amorphous In-Ga-Zn-O (In:Ga:Zn = 2:1:2), In atom (neighbours O at 2.07, 2.16, 2.21 and 2.52 Å; H at 1.76 Å; nearest metal Ga at 3.08 Å; 1.76 Å from the defect) at an O vacancy holding one H (charge +1; as H on metal; the missing O was bonded to 2 In and 1 Zn; nearest metals In at 2.1 Å, Zn at 2.5 Å, Zn at 2.6 Å, In at 2.7 Å and Zn at 3.2 Å) by HSE06 ΔSCF on r2SCAN geometries (remark: not checked against measurements; a learned potential made the glass; without the cell's charged background, about 0.2 eV higher per unit of positive charge) => In 3d binding energy relative to the average for indium in the defect-free film 0.31 eV
amorphous In-Ga-Zn oxide (In:Ga:Zn = 3:1:1), In atom (neighbours O at 2.10, 2.17, 2.18, 2.18 and 2.26 Å; nearest metal In at 3.27 Å), defect-free, quenched sample 8 by r2SCAN ΔSCF (remark: not checked against measurements; a learned potential made the glass) => In 3d binding energy relative to the average for indium in the defect-free film 0.43 eV
amorphous In-Ga-Zn-O (In:Ga:Zn = 2:3:1), In atom (with a share of the trapped electrons; neighbours O at 2.14, 2.19 and 2.23 Å; nearest metal Ga at 2.99 Å; 1.63 Å from the defect) at an O vacancy (charge 0; the missing O was bonded to 1 In and 2 Ga; nearest metals In at 1.6 Å, Ga at 1.8 Å, Ga at 2.1 Å, In at 2.9 Å and In at 3.6 Å) by r2SCAN ΔSCF (remark: not checked against measurements; a learned potential made the glass) => In 3d binding energy relative to the average for indium in the defect-free film -0.78 eV
amorphous ternary oxide containing indium and zinc in a mole ratio of 5 to 1, In atom (neighbours O at 2.08, 2.09, 2.12, 2.17 and 2.19 Å; nearest metal Zn at 3.26 Å; 2.47 Å from the defect) at an O vacancy (charge +2; the missing O was bonded to 3 In; nearest metals In at 2.5 Å, In at 2.6 Å, In at 2.6 Å, In at 3.4 Å and In at 3.4 Å) by HSE06 ΔSCF on r2SCAN geometries (remark: not checked against measurements; a learned potential made the glass; without the cell's charged background, about 0.2 eV higher per unit of positive charge) => In 3d binding energy relative to the average for indium in the defect-free film 0.29 eV
amorphous In-Ga oxide (In:Ga = 2:1), In atom (with a share of the trapped electrons; neighbours O at 2.07, 2.12 and 2.22 Å; nearest metal In at 2.86 Å; 3.28 Å from the defect) at interstitial H (charge -1; as a hydroxyl; nearest metals In at 2.6 Å, In at 2.6 Å, In at 2.8 Å, In at 2.9 Å and In at 3.3 Å) by HSE06 ΔSCF on r2SCAN geometries (remark: not checked against measurements; a learned potential made the glass; metals trap two of the electrons, and in HSE06 such forms are almost never as stable as charge +1; without the cell's charged background, about 0.2 eV higher per unit of positive charge) => In 3d binding energy relative to the average for indium in the defect-free film -0.58 eV
beta-Ga2O3 (C2/m), Ca on Ga's site next to In on Ga's site, charge -1, on the Ga site with 6 O at 1.94 to 2.07 Å, atom: In with 6 O at 2.08 to 2.22 Å, part of the defect by r2SCAN ΔSCF (remark: such values missed their lab check, which had only other elements) => In 3d core-level shift with respect to In_Ga in the 0 charge state -0.41 eV, initial-state component of the In 3d XPS chemical shift, referenced to indium substituting for gallium in the 0 charge state -0.41 eV, final-state contribution to the In 3d core-level shift relative to In on the Ga site in charge state 0 0.00 eV
amorphous ternary oxide containing indium and gallium in a mole ratio of 3 to 1, random atom, pristine by HSE06 ΔSCF on r2SCAN geometries (remark: not checked against measurements; a learned potential made the glass) => average In 3d binding energy shift of 16 sites with respect to the In average in the defect-free film 0.02 eV, In 3d binding energy minus its mean over In atoms in the defect-free film, lowest of 16 sites -0.33 eV, XPS binding-energy shift of In 3d from the indium average in the defect-free film (highest value among 16 sites) 0.37 eV, 1σ scatter in ΔEB(In 3d) over 16 sites 0.23 eV, avg. ΔBE(In 3d) (10 sites bonded to 5 O, vs. mean In BE of the defect-free film) 0.09 eV, avg. ΔBE(In 3d) (6 sites bonded to 6 O, vs. mean In BE of the defect-free film) -0.10 eV
a-InGaZnO4 (low density, 4.75 g/cc), In atom (with a share of the trapped electrons; neighbours O at 2.14, 2.16 and 2.18 Å; nearest metal In at 2.96 Å; 3.56 Å from the defect) at interstitial H (charge -1; as a hydroxyl; nearest metals In at 2.5 Å, Zn at 2.7 Å, Zn at 2.7 Å, In at 3.6 Å and Ga at 3.6 Å) by HSE06 ΔSCF on r2SCAN geometries (remark: not checked against measurements; a learned potential made the glass; metals trap two of the electrons, and in HSE06 such forms are almost never as stable as charge +1; without the cell's charged background, about 0.2 eV higher per unit of positive charge) => In 3d binding energy relative to the average for indium in the defect-free film -0.41 eV
amorphous-phase In2O3, In atom (with a share of the trapped electrons; neighbours O at 2.15, 2.24, 2.24 and 2.34 Å; nearest metal In at 3.10 Å; 3.28 Å from the defect) at interstitial H (charge -1; as a hydroxyl; nearest metals In at 2.5 Å, In at 2.6 Å, In at 2.6 Å, In at 2.7 Å and In at 3.0 Å) by HSE06 ΔSCF on r2SCAN geometries (remark: not checked against measurements; a learned potential made the glass; it may ionize in a larger cell; metals trap two of the electrons, and in HSE06 such forms are almost never as stable as charge +1; includes a lasting rearrangement of the glass; without the cell's charged background, about 0.2 eV higher per unit of positive charge) => In 3d binding energy relative to the average for indium in the defect-free film -0.71 eV
amorphous In-Ga-Zn-O (In:Ga:Zn = 4:2:3), In atom (with a share of the trapped electrons; neighbours O at 2.13, 2.23, 2.25 and 2.27 Å; nearest metal Zn at 2.78 Å; 1.54 Å from the defect) at an O vacancy with one H 2.2 Å away (charge -1; as H on metal; the missing O was bonded to 2 In and 2 Ga; the metals nearest to the vacant site are In at 1.5 Å, Zn at 1.7 Å, In at 2.3 Å, Ga at 2.8 Å and Ga at 3.7 Å) by LAK ΔSCF on r2SCAN geometries (remark: not checked against measurements; a learned potential made the glass; metals trap two of the electrons, and in HSE06 such forms are almost never as stable as charge +1; without the cell's charged background, about 0.2 eV higher per unit of positive charge) => In 3d binding energy relative to the average for indium in the defect-free film 0.06 eV
amorphous In-Ga-Zn-O (In:Ga:Zn = 2:1:3), In atom (neighbours O at 2.06, 2.07, 2.24, 2.25 and 2.42 Å; H at 1.95 Å; nearest metal In at 3.12 Å; 1.95 Å from the defect) at an O vacancy holding two H (charge +2; as one H on metal and a hydroxyl; the missing O was bonded to 2 In and 2 Zn; nearest metals In at 2.1 Å, In at 2.2 Å, Zn at 2.6 Å, Zn at 3.1 Å and Zn at 3.2 Å) by LAK ΔSCF on r2SCAN geometries (remark: not checked against measurements; a learned potential made the glass; without the cell's charged background, about 0.2 eV higher per unit of positive charge) => In 3d binding energy relative to the average for indium in the defect-free film 0.13 eV
amorphous ternary oxide containing indium and gallium in a mole ratio of 1 to 2, nearest metal to an H on metal at interstitial H (charge -1) by r2SCAN ΔSCF (remark: not checked against measurements; a learned potential made the glass; without the cell's charged background, about 0.2 eV higher per unit of positive charge; some sites include a lasting rearrangement of the glass; most sites probably have a lower form) => minimum In 3d core-level shift (CLS) across 10 In sites, referenced to the mean In binding energy in the defect-free film -0.69 eV, Eb(In 3d, highest of 10 In sites) − Eb(In 3d, defect-free film mean) 0.29 eV, relative In 3d binding energy (In mean in the defect-free film set to zero), mean across the 3 sites with 4 O + 1 H coordination -0.01 eV, relative In 3d binding energy (In mean in the defect-free film set to zero), mean across the 6 sites with 5 O + 1 H coordination -0.19 eV